## hexagonal RhCu (space group P-6m2)
DFT (PBEsol) results
min. optical phonon freq. at Γ (imag. as negative): 113.4 cm^-1

## dhcp Al (space group P63/mmc)
optB88-vdW results
near-Fermi-level density of states (DOS, window half-width ≈ 0.2 eV): 0.415 states/eV per atom
average Fermi velocity: 13.08 10⁵ m/s

## monoclinic ordered Cd0.75Zn0.25Se (space group Pm), +2.4% uniaxial strain along [100], other dimensions held
Stillinger-Weber (force field) results
elastic strain energy: 4.961 meV atom⁻¹
uniaxial tensile stress (negative in compression): 2.478 GPa

## rhombohedral NiBi2HfO6 (space group R3)
PBEsol0 results
net magnetic moment μ: 0.2 μ_B/atom

## Sn4Ge2SeTe5 (space group P3m1), -1.5% biaxial strain in the (0001) plane
SevenNet-0 (machine-learned potential) results
V/N: 30 Å3/atom

## hexagonal MnNiAl (space group P63/mmc), +2% uniaxial strain along [1-100]
DFT (PBE) results
a-axis lattice constant: 4.189 angstrom
lattice constant c: 5.119 angstrom
mass per unit volume: 6.086 g/cc
average nearest-neighbor distance: 2.449 angstrom
min. Ni–1NN distance: 2.394 angstrom
distance from nickel to the furthest atom in its first coordination sphere: 2.771 angstrom

## cubic perovskite KNiF3 (space group Pm-3m), +0.75% biaxial strain in the (001) plane
DFT (PBE) results
remark: not the ground state
net magnetic moment μ: 0.4 μ_B/atom

## MnFe2Pd3Ni6 (space group Pm), -1.5% uniaxial strain along [001]
DFT (PBEsol) results
net magnetic moment μ: 1.2 μ_B/atom